1. ruthenium (P63/mmc, no. 194), (0001) cleavage with Be replacing Ru atoms at the fracture plane, Γ_Be = 3.95 nm⁻² (1 per 4 primitive 2D cells), cell charge q = 0, cleaved between atomic planes spaced by 2.13 Å: RPBE on rescaled r2SCAN geometries (remark: the same calculation in r2SCAN missed its lab check) change in the relaxed work of separation per Be atom (its segregation energy from the crystal to the new surface, negative if it embrittles) -0.69 eV, relative change in the relaxed work of separation (from the pure crystal's) -8.8 %
2. aluminum (Fm-3m, no. 225), (111) cleavage with Be replacing Al atoms at the fracture plane, Γ_Be = 3.63 nm⁻² (1 per 4 primitive 2D cells), cell charge q = 0, cleaved between atomic planes spaced by 2.30 Å: r2SCAN+rVV10 on r2SCAN geometries (remark: the same calculation in r2SCAN missed its lab check) change in the relaxed work of separation per Be atom (its segregation energy from the crystal to the new surface, negative if it embrittles) 0.17 eV, relative change in the relaxed work of separation (from the pure crystal's) 4.4 %